| crystal | space group | theory | CIE 1976 lightness | CIE a* | color parameter b* | chroma (C*ab) |
|---|---|---|---|---|---|---|
| tetragonal Ta5Nb4Au | P4/mmm | r2SCAN meta-GGA | 77 | 3 | 4 | 5 |
| tetragonal RuAl8 | I4/mmm | r2SCAN meta-GGA | 86 | 1 | 2 | 3 |
| cubic RbMg4Mn6O15 | Im-3m | r2SCAN+U | 38 | 0.00 | -14 | 14 |
| monoclinic Sc6SnTe5 | C2/m | r2SCAN+rVV10 | 65 | -1 | 5 | 5 |
| tetragonal CaYRh4Ge4 | P4/mmm | r2SCAN meta-GGA | 75 | 2 | 8 | 8 |
| Ca4Pt3Au | P4/mmm | r2SCAN meta-GGA | 86 | -1 | 9 | 10 |
| TaW2Mo3 | P4/mmm | r2SCAN meta-GGA | 78 | 3 | -1 | 4 |
| tetragonal Ca4AuSn3 | P4/mmm | r2SCAN meta-GGA | 83 | 0.00 | 20 | 20 |